First-principles data

[DFT-PBE] ZnCd₅SSe₅ (space group Cm), under uniaxial strain of -1.2% in the [010] direction: electron effective mass m* = 0.07 m₀
[DFT (LDA)] V₂O₅ (space group Pmmn), under uniaxial strain of +1% in the [100] direction: electron effective mass m* = 2.02 m₀
[DFT-PBE] PbCl₂, 2D slab: electron effective mass m* = 0.45 m₀
[PBE+D3(BJ)] InGa3Se2S2 (space group P3m1), +1.2% biaxial strain in the (10-10) plane: electron effective mass m* = 0.15 m₀
[DFT (LDA)] InF (space group Fm3̄m): electron effective mass m* = 0.15 m₀
[DFT-PBEsol] Al₄In₂PAs₅ (space group Cm), at the lattice parameters of Ga₂Al₄PAs₅: electron effective mass m* = 0.30 m₀
[PBE+D3(BJ)+U] MgCdZn2S4 (space group P3m1), +0.75% uniaxial strain along [11-20]: electron effective mass m* = 0.20 m₀
[DFT-PBEsol] Sn₂Cs₂Cl₃Br₃ (space group Pmm2) (remark: doubtful: the result may have an error that comes from the set-up or the analysis): electron effective mass m* = 0.21 m₀
[vdW-DF-cx] ZrWO5 (space group Pmn21), +3.6% biaxial strain in the (010) plane, other dimensions held: electron effective mass m* = 0.64 m₀
[DFT-PBEsol] AlRbPBr (space group Cc), (100)-plane biaxial strain: +1.5%, cell clamped out of plane: electron effective mass m* = 0.29 m₀
[SCAN] Mg₂SrP₂ (space group P3̄m1), at the lattice parameters of SrMg₂As₂: electron effective mass m* = 0.41 m₀
[PBEsol+SOC] GaAlO3, sheet: electron effective mass m* = 0.40 m₀
[DFT-PBE] In2AlP3 (space group I-4m2), on the lattice of In2AlAs3: electron effective mass m* = 0.04 m₀
[DFT-r2SCAN] Y₃GeN₃O₂ (space group Fmm2), at the lattice parameters of La₃GeN₃O₂ (remark: doubtful: a control may not isolate what it is meant to, or may not be quite as described): electron effective mass m* = 1.16 m₀
[DFT-PBEsol] Cd2SnGeO6 (space group R3), on the lattice of Zn2SnGeO6: electron effective mass m* = 0.21 m₀
[DFT-r2SCAN] Zn₃SeTe₂ (space group Imm2): electron effective mass m* = 0.12 m₀
[DFT-r2SCAN] In₂Sc₂YN₅ (space group Imm2): electron effective mass m* = 0.33 m₀
[DFT-PBE] CdRb₂Se₂O₆ (space group R3̄m): electron effective mass m* = 0.60 m₀
[DFT (LDA)] PbHgSe2 (space group Cm): electron effective mass m* = 1.02 m₀
[DFT-PBE] Au₂K₂I₃F₃ (space group Fmm2) (remark: doubtful): electron effective mass m* = 0.94 m₀
[rev-vdW-DF2] MnPSe₃ (space group C2/m): electron effective mass m* = 1.51 m₀
[DFT-PBEsol] Sn₂AlLiO₆ (space group R3), (0001)-plane biaxial strain: +2.4%, cell clamped out of plane: electron effective mass m* = 0.28 m₀
[rSCAN] Al₂Ga₃InN₆ (space group Cm), under uniaxial strain of -1% in the [010] direction: electron effective mass m* = 0.22 m₀
[rSCAN] HfGe₂SiO₈ (space group Imm2), at p = 4 GPa: electron effective mass m* = 0.34 m₀
[SCAN] WTiO₅ (space group I4mm) (remark: doubtful): electron effective mass m* = 0.40 m₀
[DFT-r2SCAN] Cd4Se2STe (space group Pmm2), -3% uniaxial strain along [100]: electron effective mass m* = 0.10 m₀
[r2SCAN+rVV10] MoSeTe (space group P-6m2): electron effective mass m* = 0.69 m₀
[DFT-PBE] Cs₄HFBr₂ (space group Cmmm), under biaxial strain of -1.2% in the (010) plane: electron effective mass m* = 0.76 m₀
[DFT-r2SCAN] Mg₃PCl₃ (space group Pm3̄m): electron effective mass m* = 0.36 m₀
[DFT-PBEsol] BaSnP2O8 (space group C2/m): electron effective mass m* = 0.65 m₀
[PBE+D3] ZnCaCs₂Br₆ (space group Fm3̄m): electron effective mass m* = 0.31 m₀
[TASK] PtZrS₄ (space group P2/m): electron effective mass m* = 0.47 m₀